Relaxed structures from a DFT study of Nb on Al's site in GaAl7N8 (Cm)

They can include metastable forms and reference structures, such as a clean host or a free molecule. Learned potentials proposed many of the starting structures, and made any amorphous part.

A periodic cell (Al27Ga4N32Nb, charge +2), relaxed in r2SCAN with forces of up to 0.18 eV/Å left:
64
Lattice="-5.0094 -6.2314 -5.3961 5.0094 -6.2314 5.3961 -5.0098 -6.2314 5.3975" pbc="T T T"
Al -5.046 -7.835 -2.723
Al -2.502 -9.414 -1.78
N -4.383 -9.34 -1.839
N -4.417 -6.23 -1.799
Nb -2.462 -6.227 -1.803
N -6.912 -12.461 0.014
N -6.969 -9.332 -0.003
Ga -5.019 -9.342 -0.001
N -1.904 -9.342 0.003
N -1.903 -3.117 0.003
N -1.942 -6.229 0.059
Al -7.527 -10.892 0.841
N -4.393 -10.933 0.912
Al -2.501 -10.909 0.896
N 0.614 -10.872 0.924
N -4.393 -7.752 0.924
N 0.612 -7.83 0.931
N 0.612 -4.631 0.932
N 0.613 -1.588 0.924
Al -2.514 -7.841 0.959
Al -2.515 -4.618 0.959
N -6.89 -14.069 2.677
Al -4.938 -14.05 2.684
N -1.917 -14.019 2.701
N -6.89 -10.855 2.678
Al -4.938 -10.873 2.684
N -1.917 -10.903 2.701
Al -0.036 -10.856 2.672
Al -5.005 -7.779 2.711
N -1.894 -7.794 2.72
Al 0.003 -7.783 2.712
N -1.893 -4.665 2.72
Al 0.003 -4.678 2.713
N -4.415 -15.584 3.602
Al -2.512 -15.577 3.601
N -4.435 -12.462 3.555
Al -2.504 -12.461 3.595
N 0.627 -9.351 3.557
N -4.415 -9.339 3.602
Al -2.512 -9.345 3.601
Al 2.508 -9.278 3.616
N -4.377 -6.231 3.562
Al -2.487 -6.23 3.6
N 0.593 -6.231 3.599
Al 2.494 -6.23 3.591
Al -5.007 -15.577 5.398
Ga -4.933 -12.462 5.432
N -1.924 -12.461 5.396
N -1.959 -9.36 5.393
Ga -0.009 -9.351 5.395
Al -5.006 -9.347 5.397
Al 0.008 -6.23 5.394
N 3.048 -6.23 5.39
Ga 4.996 -6.23 5.388
Al -0.037 -12.462 5.456
Al -2.518 -7.8 6.236
Al -2.502 -14.019 6.311
Al -2.502 -10.903 6.311
N 0.616 -10.94 6.32
N 0.616 -7.759 6.308
Al 2.508 -7.782 6.292
N -1.892 -14.005 8.095
N -1.891 -10.918 8.095
Al 0.005 -10.913 8.108

A periodic cell (Al27Ga4N32Nb, atomic moments summing to 1.5 μB), relaxed in r2SCAN with forces of up to 0.25 eV/Å left:
64
Lattice="-5.0094 -6.2314 -5.3961 5.0094 -6.2314 5.3961 -5.0098 -6.2314 5.3975" pbc="T T T"
Al -5.018 -7.783 -2.692
Al -2.505 -9.404 -1.806
N -4.39 -9.343 -1.838
N -4.496 -6.23 -1.792
Nb -2.271 -6.231 -1.81
N -6.919 -12.461 0.024
Al -5.008 -12.462 0.006
N -6.961 -9.315 -0.024
Ga -5.016 -9.339 -0.005
N -1.909 -9.335 0
Al 0 -9.338 0.003
N -1.909 -3.125 0
Al 0 -3.122 0.003
Ga 0.017 -6.23 0.07
N -1.919 -6.23 0.229
Al -7.533 -10.864 0.856
N -4.378 -10.931 0.898
Al -2.494 -10.904 0.893
N 0.599 -10.869 0.918
N -4.411 -7.76 0.936
N 0.626 -7.834 0.938
N 0.626 -4.627 0.938
N 0.599 -1.592 0.918
Al -2.525 -7.818 0.967
Al -2.525 -4.642 0.967
N -6.849 -14.221 2.58
N -6.849 -10.703 2.58
Al -4.977 -14.077 2.666
N -1.926 -14.017 2.692
N -1.926 -10.905 2.692
Al -0.008 -10.908 2.704
Al -4.977 -10.847 2.665
Al -5.013 -7.776 2.715
N -1.896 -7.805 2.74
Al -0.004 -7.795 2.71
N -1.897 -4.654 2.74
Al -0.004 -4.665 2.71
N -4.405 -15.594 3.607
Al -2.511 -15.565 3.596
N -4.491 -12.462 3.557
Al -2.525 -12.461 3.593
Al -2.511 -9.358 3.596
N -4.405 -9.33 3.607
N 0.619 -9.348 3.558
Al 2.505 -9.287 3.59
N -4.374 -6.23 3.567
Al -2.483 -6.23 3.608
N 0.581 -6.23 3.598
Al 2.484 -6.23 3.598
N -1.929 -12.461 5.395
Al -0.007 -12.461 5.401
N -1.951 -9.376 5.372
Ga -0.007 -9.353 5.391
N 3.057 -6.23 5.39
Ga 5.006 -6.23 5.395
Al -2.496 -14.013 6.31
Al -2.496 -10.909 6.309
N 0.598 -10.932 6.333
Al -2.524 -7.827 6.252
N 0.631 -7.761 6.295
Al 2.515 -7.788 6.289
N -1.897 -13.981 8.103
N -1.898 -10.942 8.103
Al -0.004 -10.916 8.111

A periodic cell (Al27Ga4N32Nb, charge -2, atomic moments summing to 1.3 μB), relaxed in r2SCAN with forces of up to 0.19 eV/Å left:
64
Lattice="-5.0094 -6.2314 -5.3961 5.0094 -6.2314 5.3961 -5.0098 -6.2314 5.3975" pbc="T T T"
Al -4.96 -7.812 -2.714
N -4.563 -6.232 -1.858
N -4.373 -9.372 -1.836
Al -2.494 -9.39 -1.799
Nb -2.158 -6.232 -1.689
Ga -10.012 -12.463 0.005
N -6.919 -12.463 0.007
Al -5.006 -12.463 0.013
N -1.943 -12.463 0.012
Ga -5.045 -9.391 -0.004
N -6.978 -9.334 -0.026
N -1.91 -9.332 0.009
N -1.91 -3.131 0.009
Al -4.734 -6.232 0.051
N -2.711 -6.232 0.228
N -4.379 -10.951 0.904
Al -7.523 -10.876 0.873
Al -2.494 -10.904 0.917
N 0.617 -10.851 0.887
N 0.668 -7.788 0.923
N 0.668 -4.676 0.923
N 0.617 -1.612 0.887
N -4.495 -7.899 1.006
Al -2.609 -7.857 0.991
Al -2.608 -4.606 0.991
N -6.853 -14.201 2.597
N -6.853 -10.725 2.597
N -1.824 -14.093 2.662
Al -4.944 -13.962 2.726
Al -4.944 -10.964 2.726
Al 0.049 -10.883 2.682
N -1.824 -10.833 2.662
Al -5.04 -7.824 2.748
N -1.886 -7.801 2.73
Al 0.016 -7.775 2.673
N -1.886 -4.662 2.73
Al 0.016 -4.689 2.673
N -4.008 -12.463 3.397
N -4.397 -15.559 3.622
Al -2.504 -15.561 3.592
Al -2.194 -12.463 3.586
N -4.398 -9.368 3.622
Al -2.504 -9.365 3.593
N 0.636 -9.323 3.56
Al 2.515 -9.305 3.597
N -4.384 -6.232 3.554
Al -2.487 -6.232 3.588
N 0.58 -6.232 3.608
Al 2.478 -6.232 3.618
Ga -4.969 -12.463 5.161
Al -5 -15.512 5.404
N -1.763 -12.463 5.437
Al -5 -9.414 5.404
N -1.968 -9.361 5.371
Ga -0.036 -9.304 5.392
Al -2.444 -13.983 6.3
Al -2.444 -10.943 6.3
Al -2.514 -7.819 6.269
Al 2.515 -7.791 6.313
N 0.63 -7.743 6.3
N 0.515 -10.797 6.402
N -1.912 -13.985 8.137
N -1.912 -10.942 8.137
Al -0.031 -10.871 8.144

A periodic cell (Al27Ga4N32Nb, charge -2, atomic moments summing to 2.6 μB), relaxed in r2SCAN with forces of up to 0.34 eV/Å left:
64
Lattice="-5.0094 -6.2314 -5.3961 5.0094 -6.2314 5.3961 -5.0098 -6.2314 5.3975" pbc="T T T"
Al -4.98 -7.797 -2.712
N -4.373 -9.355 -1.848
Al -2.482 -9.324 -1.812
N -4.62 -6.231 -1.81
Al -2.482 -3.138 -1.813
Nb -2.277 -6.233 -1.518
Ga -5.018 -9.351 -0.014
N -1.895 -9.354 0.008
N -6.96 -9.307 -0.031
Al -4.974 -6.232 0.013
N -1.895 -3.11 0.008
N -1.954 -6.232 0.494
Al -7.506 -10.885 0.852
N -4.372 -10.938 0.886
Al -2.492 -10.91 0.893
N 0.621 -10.865 0.891
N 0.635 -7.816 0.925
N 0.635 -4.647 0.925
N 0.621 -1.599 0.891
Al -2.54 -7.856 0.998
N -4.428 -7.788 0.954
Al -2.54 -4.608 0.999
N -6.828 -14.197 2.523
N -6.829 -10.729 2.524
N -1.867 -14.054 2.659
Al -4.986 -13.996 2.692
Al -4.987 -10.93 2.692
N -1.867 -10.872 2.659
Al 0.029 -10.897 2.684
Al -5.026 -7.802 2.722
Al 0 -7.792 2.689
Al 0 -4.672 2.689
N -1.892 -7.84 2.771
N -1.892 -4.624 2.772
N -4.189 -12.463 3.455
N 0.636 -9.34 3.549
N -4.379 -6.232 3.549
N -4.404 -15.573 3.599
Al -2.511 -15.54 3.598
Al -2.335 -12.463 3.577
N -4.404 -9.353 3.598
Al -2.511 -9.386 3.598
Al -2.48 -6.232 3.572
N 0.586 -6.232 3.587
Al 2.488 -6.231 3.597
Ga -5.03 -12.463 5.322
Al -5.001 -15.547 5.391
N -1.881 -12.463 5.431
Al -5.001 -9.379 5.39
N -1.951 -9.387 5.365
Ga -0.009 -9.344 5.382
Ga -5.002 -6.232 5.392
N -1.898 -6.232 5.371
Al 0.006 -6.232 5.39
N 3.068 -6.232 5.387
Al -2.497 -7.809 6.247
Al -2.492 -14.009 6.314
Al -2.492 -10.918 6.314
N 0.582 -10.907 6.35
N 0.637 -7.757 6.282
Al 2.517 -7.785 6.289
N -1.904 -13.999 8.12
N -1.904 -10.927 8.12
Al -0.016 -10.893 8.118

A periodic cell (Al27Ga4N32Nb, charge -4), relaxed in r2SCAN with forces of up to 0.26 eV/Å left:
64
Lattice="-5.0094 -6.2314 -5.3961 5.0094 -6.2314 5.3961 -5.0098 -6.2314 5.3975" pbc="T T T"
Al -4.922 -7.849 -2.74
N -4.712 -6.231 -1.859
N -4.403 -9.399 -1.804
Al -2.528 -9.39 -1.804
Nb -2.06 -6.23 -1.734
N -1.973 -12.461 0.019
Ga -5.065 -9.408 0.032
N -6.997 -9.313 -0.048
N -1.941 -9.342 0.001
Al -0.027 -9.223 -0.025
Al -0.027 -3.237 -0.024
N -1.94 -3.118 0
Al -5.049 -12.462 0.077
Al -4.715 -6.229 0.062
N -2.699 -6.23 0.182
Al -7.564 -10.854 0.846
N 0.581 -10.834 0.835
N 0.581 -1.626 0.834
N -4.392 -10.959 0.94
Al -2.517 -10.901 0.939
N -4.482 -7.899 1.009
Al -2.598 -7.847 0.963
N 0.669 -7.792 0.962
N 0.669 -4.669 0.962
Al -2.598 -4.614 0.963
N -6.985 -14.246 2.551
N -1.772 -14.136 2.63
N -1.772 -10.787 2.629
N -6.982 -10.675 2.55
Al 0.087 -10.844 2.657
Al -5.056 -7.85 2.746
N -1.911 -7.795 2.722
Al -0.009 -7.765 2.688
N -1.911 -4.665 2.722
Al -0.009 -4.695 2.687
Al -5.014 -13.798 2.802
Al -5.015 -11.125 2.802
N -3.773 -12.462 3.502
N -4.411 -6.23 3.532
N -4.42 -15.531 3.603
Al -2.534 -15.534 3.569
Al -1.977 -12.461 3.609
N -4.42 -9.392 3.604
Al -2.534 -9.389 3.568
N 0.607 -9.293 3.592
Al 2.482 -9.302 3.592
Al -2.517 -6.23 3.573
N 0.548 -6.23 3.643
Al 2.45 -6.23 3.631
Ga -4.972 -12.461 5.068
N -1.987 -9.378 5.347
Ga -0.055 -9.284 5.428
N -1.953 -6.23 5.386
Ga 4.984 -6.23 5.382
N -1.707 -12.461 5.514
Al -2.555 -7.838 6.242
Al -2.459 -13.975 6.312
Al -2.458 -10.947 6.312
Al 2.493 -7.791 6.335
N 0.617 -7.734 6.336
N 0.527 -10.792 6.406
Al -0.047 -10.842 8.143
N -1.925 -13.974 8.155
N -1.926 -10.949 8.155

A periodic cell (Al27Ga4N32Nb, charge -4, atomic moments summing to 1.2 μB), relaxed in r2SCAN with forces of up to 0.35 eV/Å left:
64
Lattice="-5.0094 -6.2314 -5.3961 5.0094 -6.2314 5.3961 -5.0098 -6.2314 5.3975" pbc="T T T"
Al -4.948 -7.82 -2.718
N -4.386 -9.377 -1.818
Al -2.502 -9.368 -1.805
N -4.699 -6.23 -1.834
Nb -2.152 -6.23 -1.643
N -6.993 -9.326 -0.059
Al -5.031 -12.462 0.039
N -1.957 -12.461 0.018
Ga -5.068 -9.41 0.016
N -1.93 -9.365 0.011
Al -0.013 -9.244 -0.005
Al -0.013 -3.216 -0.005
N -1.93 -3.095 0.011
Al -4.747 -6.23 0.068
N -2.769 -6.23 0.255
N -4.395 -10.962 0.927
Al -7.54 -10.883 0.863
Al -2.518 -10.912 0.931
N 0.597 -10.845 0.868
N 0.596 -1.615 0.868
N -4.511 -7.914 1.011
Al -2.613 -7.865 0.953
N 0.686 -7.805 0.961
N 0.685 -4.655 0.961
Al -2.612 -4.595 0.953
N -6.867 -14.297 2.508
N -6.867 -10.627 2.508
N -1.81 -14.11 2.645
N -1.81 -10.813 2.645
Al 0.061 -10.872 2.679
N -1.894 -7.801 2.706
Al 0.01 -7.776 2.68
N -1.894 -4.659 2.706
Al 0.01 -4.684 2.68
Al -5.017 -13.912 2.788
Al -5.017 -11.011 2.788
Al -5.057 -7.837 2.75
N -3.924 -12.462 3.415
N -4.398 -6.23 3.542
N -4.402 -15.559 3.62
Al -2.521 -15.552 3.571
Al -2.108 -12.461 3.598
N -4.402 -9.364 3.62
Al -2.521 -9.371 3.571
N 0.623 -9.315 3.578
Al 2.507 -9.324 3.592
Al -2.501 -6.23 3.552
N 0.564 -6.23 3.625
Al 2.464 -6.23 3.628
Ga -4.998 -12.461 5.106
N -1.984 -9.366 5.337
Ga -0.059 -9.281 5.412
N -1.927 -6.23 5.357
Ga 5.002 -6.23 5.396
N -1.763 -12.461 5.48
Al -2.451 -13.992 6.314
Al -2.451 -10.931 6.314
Al -2.53 -7.808 6.259
Al 2.491 -7.779 6.327
N 0.615 -7.729 6.323
N 0.498 -10.778 6.407
Al -0.047 -10.854 8.146
N -1.921 -13.972 8.156
N -1.921 -10.951 8.156

A periodic cell (Al27Ga4N32Nb, charge -3, atomic moments summing to 0.7 μB), relaxed in r2SCAN with forces of up to 0.24 eV/Å left:
64
Lattice="-5.0094 -6.2314 -5.3961 5.0094 -6.2314 5.3961 -5.0098 -6.2314 5.3975" pbc="T T T"
Al -4.935 -7.821 -2.721
N -4.588 -6.232 -1.859
N -4.377 -9.381 -1.824
Al -2.499 -9.381 -1.809
Nb -2.086 -6.232 -1.657
Al -5.019 -12.463 0.04
N -1.956 -12.463 0.017
Ga -5.045 -9.402 0.012
N -6.978 -9.326 -0.041
N -1.925 -9.346 0.005
Al -0.007 -9.245 -0.005
Al -4.723 -6.232 0.044
Al -0.007 -3.219 -0.005
N -1.925 -3.117 0.005
N -2.694 -6.232 0.219
N -4.39 -10.958 0.933
Al -7.539 -10.866 0.856
Al -2.508 -10.908 0.931
N 0.602 -10.841 0.863
N 0.687 -7.79 0.945
N 0.687 -4.674 0.945
N 0.602 -1.622 0.863
N -4.484 -7.894 1.006
Al -2.594 -7.86 0.976
Al -2.594 -4.603 0.976
N -6.892 -14.216 2.56
N -6.892 -10.711 2.56
N -1.796 -14.106 2.652
Al 0.074 -10.874 2.675
N -1.796 -10.82 2.652
Al -5.039 -7.832 2.748
N -1.885 -7.798 2.722
Al 0.02 -7.772 2.677
N -1.885 -4.665 2.722
Al 0.02 -4.691 2.677
Al -4.991 -13.924 2.787
Al -4.991 -11.002 2.787
N -3.932 -12.463 3.407
N -4.386 -6.232 3.544
N -4.395 -15.558 3.618
Al -2.506 -15.554 3.58
Al -2.127 -12.463 3.586
N -4.395 -9.368 3.618
Al -2.506 -9.372 3.58
N 0.633 -9.314 3.572
Al 2.51 -9.314 3.586
Al -2.49 -6.232 3.579
N 0.574 -6.232 3.627
Al 2.474 -6.232 3.623
Ga -4.992 -12.463 5.111
N -1.968 -9.369 5.355
Ga -0.036 -9.293 5.408
N -1.924 -6.232 5.391
Ga 5.005 -6.232 5.394
N -1.745 -12.463 5.454
Al -2.441 -13.984 6.305
Al -2.441 -10.942 6.305
Al -2.53 -7.828 6.252
Al 2.501 -7.787 6.327
N 0.619 -7.737 6.329
N 0.525 -10.801 6.402
N -1.908 -13.98 8.144
N -1.908 -10.946 8.145
Al -0.03 -10.863 8.144

A periodic cell (Al27Ga4N32Nb, charge -3, atomic moments summing to 1.9 μB), relaxed in r2SCAN with forces of up to 0.11 eV/Å left:
64
Lattice="-5.0094 -6.2314 -5.3961 5.0094 -6.2314 5.3961 -5.0098 -6.2314 5.3975" pbc="T T T"
Al -4.954 -7.806 -2.707
N -4.367 -9.368 -1.835
Al -2.478 -9.351 -1.805
N -4.627 -6.232 -1.822
Al -2.478 -3.113 -1.805
Nb -2.218 -6.232 -1.603
Al -5.006 -12.463 0.004
N -1.931 -12.463 0.007
Ga -5.055 -9.408 -0.005
N -1.898 -9.354 0.01
N -6.983 -9.335 -0.047
N -1.898 -3.109 0.01
Al -4.75 -6.232 0.083
N -2.788 -6.232 0.304
N -4.365 -10.964 0.897
Al -7.509 -10.894 0.875
Al -2.487 -10.912 0.913
N 0.623 -10.856 0.889
N 0.683 -7.799 0.932
N 0.683 -4.665 0.932
N 0.623 -1.607 0.889
N -4.515 -7.927 1.014
Al -2.617 -7.875 0.974
Al -2.616 -4.589 0.973
N -6.809 -14.246 2.534
N -6.809 -10.68 2.534
N -1.822 -14.091 2.656
Al -4.962 -13.952 2.721
Al -4.962 -10.975 2.721
Al 0.056 -10.889 2.689
N -1.822 -10.835 2.656
N -1.881 -7.81 2.714
Al 0.022 -7.782 2.67
N -1.881 -4.654 2.714
Al 0.022 -4.681 2.67
Al -5.048 -7.838 2.754
N -4.008 -12.463 3.414
N -4.384 -6.232 3.542
N -4.392 -15.554 3.626
Al -2.505 -15.559 3.581
Al -2.18 -12.463 3.597
N -4.392 -9.373 3.626
Al -2.505 -9.367 3.581
N 0.642 -9.326 3.561
Al -2.484 -6.232 3.555
N 0.582 -6.232 3.6
Al 2.48 -6.232 3.617
Ga -4.993 -12.463 5.173
N -1.973 -9.359 5.349
Al -4.992 -15.513 5.407
Al -4.992 -9.414 5.407
Ga -0.045 -9.287 5.391
Ga -4.992 -6.232 5.397
N -1.902 -6.232 5.363
N -1.774 -12.463 5.46
Al -2.437 -13.997 6.31
Al -2.437 -10.929 6.31
Al -2.5 -7.8 6.272
Al 2.522 -7.783 6.309
N 0.644 -7.731 6.293
N 0.495 -10.768 6.411
Al -0.039 -10.857 8.15
N -1.915 -13.986 8.151
N -1.915 -10.94 8.151

A periodic cell (Al27Ga4N32Nb, charge -1, atomic moments summing to 0.8 μB), relaxed in r2SCAN with forces of up to 0.27 eV/Å left:
64
Lattice="-5.0094 -6.2314 -5.3961 5.0094 -6.2314 5.3961 -5.0098 -6.2314 5.3975" pbc="T T T"
Al -4.994 -7.773 -2.689
N -4.404 -9.352 -1.841
Al -2.522 -9.389 -1.821
Nb -2.08 -6.275 -1.754
N -4.447 -6.237 -1.793
N -6.934 -12.458 0.007
Al -5.021 -12.462 0.017
N -6.97 -9.311 -0.03
Ga -5.028 -9.344 -0.006
N -1.929 -9.33 -0.006
Al -0.02 -9.313 -0.01
Ga -0.007 -6.252 0.034
Al -4.995 -6.229 -0.013
N -1.924 -3.121 -0.002
Al -0.015 -3.135 -0.006
N -1.933 -6.209 0.309
Al -7.55 -10.862 0.858
N -4.384 -10.931 0.901
Al -2.502 -10.901 0.895
N 0.582 -10.859 0.9
N -4.425 -7.764 0.939
N 0.63 -7.833 0.947
N 0.62 -4.636 0.931
N 0.577 -1.592 0.898
Al -2.541 -7.814 0.966
Al -2.549 -4.624 0.977
N -6.877 -14.263 2.514
N -6.871 -10.673 2.55
Al -5.026 -14.056 2.703
N -1.907 -14.015 2.684
Al -5.021 -10.858 2.674
N -1.898 -10.901 2.68
Al 0.026 -10.921 2.708
Al -5.027 -7.78 2.715
N -1.909 -7.812 2.742
Al -0.016 -7.796 2.708
Al -0.017 -4.668 2.7
N -1.908 -4.64 2.747
N -4.414 -12.44 3.536
N -4.409 -15.59 3.603
Al -2.518 -15.548 3.594
Al -2.499 -12.455 3.588
Al -2.52 -9.372 3.583
N -4.413 -9.332 3.601
N 0.606 -9.342 3.564
Al 2.489 -9.301 3.58
N -4.386 -6.227 3.558
Al -2.494 -6.226 3.596
N 0.563 -6.23 3.6
Al 2.466 -6.229 3.598
N -1.913 -12.459 5.396
N -1.967 -9.38 5.355
Ga -0.026 -9.339 5.398
N 3.043 -6.227 5.386
Ga 4.991 -6.224 5.389
Al -2.549 -7.826 6.228
Al -2.496 -14.01 6.309
Al -2.504 -10.91 6.304
N 0.577 -10.92 6.336
N 0.621 -7.755 6.312
Al 2.504 -7.783 6.293
N -1.909 -13.976 8.108
N -1.913 -10.947 8.104
Al -0.021 -10.906 8.111

A periodic cell (Al27Ga4N32Nb, charge -1, atomic moments summing to 2 μB), relaxed in r2SCAN with forces of up to 0.16 eV/Å left:
64
Lattice="-5.0094 -6.2314 -5.3961 5.0094 -6.2314 5.3961 -5.0098 -6.2314 5.3975" pbc="T T T"
Al -5.024 -7.78 -2.686
N -4.413 -9.346 -1.841
Al -2.506 -9.278 -1.77
N -4.595 -6.208 -1.802
Nb -2.41 -6.362 -1.72
Ga -0.002 -12.457 -0.003
N -1.877 -9.396 0.034
N -6.97 -9.316 -0.015
Ga -5.022 -9.338 -0.006
Al 0.004 -9.349 0.004
N -1.909 -3.114 -0.002
Al -0.003 -3.118 0
Ga 0.036 -6.219 0.067
N -1.858 -6.173 0.29
Al -7.514 -10.879 0.879
N -4.394 -10.941 0.901
Al -2.508 -10.918 0.898
N 0.616 -10.875 0.918
N -4.432 -7.759 0.942
Al -2.526 -7.798 0.853
N 0.632 -7.837 0.933
N 0.639 -4.608 0.94
N 0.606 -1.589 0.917
Al -2.516 -4.621 0.979
N -6.799 -14.229 2.496
N -6.869 -10.747 2.599
Al -4.971 -14.068 2.654
N -1.935 -14.024 2.688
Al -5.018 -10.872 2.675
N -1.941 -10.906 2.686
Al -0.031 -10.896 2.689
Al -5.02 -7.78 2.715
N -1.92 -7.813 2.698
Al -0.026 -7.794 2.694
Al -0.005 -4.661 2.706
N -1.901 -4.637 2.748
N 0.615 -9.344 3.544
N -4.401 -15.588 3.608
Al -2.515 -15.56 3.606
N -4.465 -12.468 3.56
Al -2.502 -12.459 3.604
Al -2.529 -9.355 3.564
N -4.422 -9.338 3.604
Al 2.51 -9.315 3.576
N -4.385 -6.225 3.558
Al -2.49 -6.233 3.574
N 0.573 -6.232 3.585
Al 2.482 -6.213 3.596
N -1.955 -9.376 5.336
N -1.942 -12.454 5.422
Al -0.021 -12.465 5.4
Ga -0.01 -9.348 5.377
N -1.912 -6.226 5.382
Al -0.006 -6.232 5.388
N 3.057 -6.235 5.389
Al -2.507 -7.821 6.225
Al -2.496 -14.013 6.322
Al -2.491 -10.884 6.328
N 0.597 -10.927 6.33
N 0.641 -7.756 6.276
Al 2.515 -7.786 6.285
N -1.906 -13.981 8.116
N -1.916 -10.906 8.128
Al -0.026 -10.9 8.114

A periodic cell (Al27Ga4N32Nb, charge +1, atomic moments summing to 0.8 μB), relaxed in r2SCAN with forces of up to 0.24 eV/Å left:
64
Lattice="-5.0094 -6.2314 -5.3961 5.0094 -6.2314 5.3961 -5.0098 -6.2314 5.3975" pbc="T T T"
Al -5.026 -7.806 -2.7
Al -2.497 -9.395 -1.804
N -4.382 -9.342 -1.839
N -4.464 -6.23 -1.783
Nb -2.374 -6.228 -1.755
N -6.915 -12.462 0.011
Al -5.004 -12.462 0.001
N -6.962 -9.325 -0.014
Ga -5.015 -9.342 -0.006
N -1.906 -9.335 -0.003
Al 0.002 -9.342 0.001
N -1.906 -3.126 -0.003
Al 0.002 -3.118 0.002
N -1.943 -6.231 0.165
Al -7.531 -10.881 0.846
N -4.382 -10.93 0.901
Al -2.495 -10.907 0.891
N 0.603 -10.871 0.921
N -4.406 -7.759 0.932
N 0.615 -7.827 0.932
N 0.615 -4.634 0.932
N 0.604 -1.589 0.922
Al -2.524 -7.841 0.973
Al -2.523 -4.62 0.974
N -6.862 -14.127 2.613
N -6.863 -10.796 2.612
Al -4.959 -14.065 2.67
N -1.919 -14.018 2.694
Al -4.959 -10.858 2.67
N -1.919 -10.905 2.694
Al -0.017 -10.885 2.696
Al -5.011 -7.777 2.715
N -1.895 -7.804 2.733
Al 0 -7.789 2.711
N -1.895 -4.657 2.733
Al 0.001 -4.67 2.711
N -4.41 -15.588 3.604
Al -2.512 -15.568 3.6
N -4.467 -12.462 3.555
Al -2.514 -12.462 3.592
Al -2.512 -9.355 3.6
N -4.411 -9.335 3.604
N 0.627 -9.349 3.557
Al 2.512 -9.295 3.592
N -4.378 -6.23 3.566
Al -2.487 -6.23 3.602
N 0.587 -6.23 3.596
Al 2.49 -6.23 3.593
Ga -4.954 -12.462 5.445
N -1.928 -12.462 5.396
Al -0.027 -12.461 5.431
N -1.953 -9.367 5.382
Ga -0.006 -9.35 5.39
N 3.056 -6.23 5.387
Ga 5.003 -6.23 5.393
Al -2.521 -7.811 6.244
Al -2.5 -14.019 6.308
Al -2.5 -10.904 6.308
N 0.604 -10.932 6.329
N 0.627 -7.761 6.297
Al 2.514 -7.785 6.287
N -1.896 -13.996 8.097
N -1.896 -10.927 8.097
Al -0.001 -10.915 8.111

A periodic cell (Al27Ga4N32Nb, charge +2), relaxed in r2SCAN with forces of up to 0.14 eV/Å left:
64
Lattice="-5.0094 -6.2314 -5.3961 5.0094 -6.2314 5.3961 -5.0098 -6.2314 5.3975" pbc="T T T"
Al -5.013 -7.784 -2.695
N -4.383 -9.342 -1.853
Al -2.485 -9.354 -1.812
N -4.418 -6.227 -1.797
Al -2.53 -6.279 -1.75
N -1.98 -12.456 -0.002
N -1.921 -9.35 0
N -6.953 -9.292 -0.029
Ga -4.934 -9.315 -0.021
Al -0.033 -9.304 -0.025
N -1.955 -6.232 0.018
Ga -0.003 -6.225 0.008
N -1.898 -3.11 0.021
Al 0.006 -3.122 0.011
Nb -7.456 -10.907 0.906
N -4.452 -10.939 0.924
Al -2.52 -10.899 0.908
N 0.62 -10.873 0.922
Al -2.497 -7.793 0.913
N 0.616 -7.83 0.922
N -4.393 -7.748 0.928
Al -2.5 -4.667 0.909
N 0.618 -4.64 0.925
N 0.616 -1.584 0.924
N -6.908 -14.01 2.702
Al -5.007 -14.016 2.701
N -1.897 -14.011 2.699
Al -4.94 -10.904 2.741
N -1.917 -10.9 2.698
Al -5.009 -7.79 2.701
N -1.895 -7.805 2.698
Al 0.001 -7.795 2.7
N -1.897 -4.668 2.712
Al 0.005 -4.673 2.697
N -6.892 -10.905 2.766
Al -0.035 -10.903 2.754
Al -2.53 -15.562 3.527
Al -2.501 -6.247 3.529
N -4.42 -15.579 3.601
N -4.385 -12.47 3.565
Al -2.49 -12.466 3.602
N 0.627 -9.351 3.556
N -4.419 -9.338 3.607
Al -2.514 -9.342 3.598
Al 2.507 -9.294 3.65
N -4.385 -6.229 3.558
N 0.593 -6.234 3.586
Al 2.496 -6.219 3.58
N -1.898 -12.452 5.395
Al 0.004 -12.453 5.408
N -1.954 -9.358 5.389
Ga -0.003 -9.357 5.404
N -1.885 -6.286 5.368
Al 0.073 -6.263 5.377
Ga 4.964 -6.284 5.361
Al -2.516 -13.95 6.324
Al -2.502 -10.908 6.302
N 0.622 -10.938 6.325
Al -2.514 -7.852 6.322
N 0.617 -7.765 6.323
Al 2.508 -7.791 6.311
N -1.899 -14.018 8.1
N -1.898 -10.907 8.094
Al -0.004 -10.904 8.093

A periodic cell (Al27Ga4N32Nb, atomic moments summing to 1.5 μB), relaxed in r2SCAN with forces of up to 0.27 eV/Å left:
64
Lattice="-5.0094 -6.2314 -5.3961 5.0094 -6.2314 5.3961 -5.0098 -6.2314 5.3975" pbc="T T T"
Al -5.01 -7.783 -2.702
N -4.37 -9.344 -1.862
Al -2.481 -9.35 -1.811
N -4.431 -6.231 -1.789
Al -2.535 -6.255 -1.74
N -6.932 -9.152 -0.115
Ga -0.01 -12.452 -0.002
N -1.926 -9.353 -0.006
Ga -4.995 -9.287 -0.04
N -1.958 -6.247 0.042
Ga -0.013 -6.232 0.005
N -1.902 -3.1 0.044
Al -0.002 -3.11 0.009
Nb -7.245 -10.915 0.915
N -4.504 -10.938 0.924
Al -2.543 -10.9 0.9
N 0.559 -10.868 0.919
Al -2.503 -7.808 0.91
N 0.603 -7.817 0.92
N -4.389 -7.745 0.931
Al -2.499 -4.67 0.916
N 0.601 -4.64 0.922
N 0.605 -1.585 0.919
N -6.917 -14.003 2.699
Al -5.014 -14.007 2.7
N -1.89 -13.997 2.679
N -1.924 -10.901 2.692
Al -0.007 -10.9 2.697
Al -5.015 -7.795 2.702
N -1.894 -7.822 2.679
Al -0.002 -7.797 2.695
N -1.907 -4.669 2.719
Al -0.004 -4.672 2.703
Al -4.979 -10.906 2.775
N -6.854 -10.909 2.954
Al -2.537 -15.539 3.539
Al -2.509 -6.272 3.544
N -4.435 -15.572 3.585
N -4.365 -12.477 3.576
Al -2.476 -12.462 3.603
N -4.401 -9.331 3.612
Al -2.504 -9.348 3.6
N 0.612 -9.345 3.57
N -4.4 -6.235 3.551
N 0.609 -6.233 3.571
Al 2.503 -6.228 3.58
Al 2.499 -9.321 3.661
N -1.845 -6.438 5.279
Al -5.01 -15.579 5.395
Al 0 -12.451 5.41
N -1.899 -12.43 5.405
N -1.956 -9.382 5.398
Ga -0.011 -9.355 5.408
Al 0.035 -6.291 5.36
N 3.026 -6.222 5.385
Al -2.525 -13.958 6.299
Al -2.516 -10.909 6.307
N 0.622 -10.933 6.324
Al -2.522 -7.843 6.296
N 0.627 -7.773 6.327
Al 2.511 -7.776 6.305
N -1.907 -14.028 8.096
N -1.897 -10.909 8.092
Al -0.001 -10.906 8.096
